{"formula": "gas-phase dissociation Co(vtms)(CO)(NO) → Co(vtms)(CO) + NO", "case": "vtms: vinyltrimethylsilane", "xc": "PBE0-D3(BJ)//ωB97X-D3(BJ)", "remark": "not checked against measurements", "bond dissociation energy at 0 K [eV]": 1.96}
{"formula": "oxygen interstitial close to the amorphous HfO₂/amorphous In₂O₃ interface", "case": "1.7 Å into the amorphous HfO2 from interface 2, bonded to 2 In + 1 O at charge +2, bonded to 2 Hf + 1 In at charge -2", "xc": "r2SCAN", "remark": "one site in one model; includes a wider rearrangement of the stack; the defect moves or rebonds away from this site; not converged with the cell's size; the same calculation in HSE06 missed its lab check", "effective correlation energy U (charge -1) [eV]": -1.52}
{"formula": "amorphous GeSe2", "case": "one CH4 molecule, at one cell's lowest site, centred 3.43 Å from the nearest atom of the undisturbed glass, closest contact H to Se 2.87 Å", "xc": "r2SCAN+rVV10", "remark": "not checked against measurements; a learned potential made the glass", "solution energy (from the free gas, negative if bound) [eV]": -0.21, "zero-point correction to the solution energy [eV]": 0.04}
{"formula": "polar orthorhombic (Pca21) Hf0.5Zr0.5O2 with Sn on 6.25% of the cation sites", "case": "(111) film at -2% biaxial strain, one quasi-random Hf15Zr15Sn2O64 cell, uniform polarization reversal with the polar and spacer layers swapping roles", "xc": "r2SCAN+rVV10", "remark": "not checked against measurements", "switching barrier [meV per formula unit]": 48.2, "energy of the reversed state relative to the start, with the dopants left in place [meV per formula unit]": -0.3, "spontaneous polarization (half the charge switched along c) [μC/cm²]": 57.0, "spontaneous polarization (normal to the film) [μC/cm²]": 34.0}
{"formula": "H–I bond cleavage in adsorbed HI, leaving H* and I*, on Ti₅Si₃(0001) with mixed Si/Ti termination", "xc": "r2SCAN+rVV10//rev-vdW-DF2", "remark": "not checked against measurements; run without spin, with rev-vdW-DF2's change with spin added; the program warned about an electronic state", "reaction energy (each species adsorbed separately) [eV]": -3.68}
{"formula": "N₂H₄* → 2 NH₂* on Cp-precovered Ir(211) (1.6 Cp/nm²)", "case": "surface cell area 1.82 nm²", "xc": "optB88-vdW//rev-vdW-DF2", "remark": "not checked against measurements", "reaction energy (each species adsorbed separately) [eV]": -2.52}
{"formula": "reaction 19 Mo2N(s) + Mo(N(CH3)2)4(g) → 8 Mo2C(s) + 23 MoN(s) + 12 H2(g)", "xc": "r2SCAN+rVV10//rev-vdW-DF2", "remark": "this method missed its lab check, putting depositions too far uphill", "electronic reaction energy [eV]": -6.39, "reaction free energy with each gas at 1 bar (200 °C) [eV]": -13.75, "reaction free energy with each gas at 1 bar (300 °C) [eV]": -14.73, "reaction free energy with each gas at 1 bar (400 °C) [eV]": -15.71}
{"formula": "amorphous ternary oxide containing indium and zinc in a mole ratio of 1 to 1", "case": "In atom (bonded to 5 O; 3.93 Å from the defect) at interstitial H (charge -1; as H on metal; nearest metals Zn at 1.7 Å, In at 1.9 Å, Zn at 2.9 Å, Zn at 3.3 Å and Zn at 3.4 Å)", "xc": "LAK on r2SCAN geometries", "remark": "such values missed their lab check, which had only other elements; a learned potential made the glass; usually not the lowest form at this charge; includes a lasting rearrangement of the glass", "quadrupole coupling C_Q of ¹¹⁵In [MHz]": -165}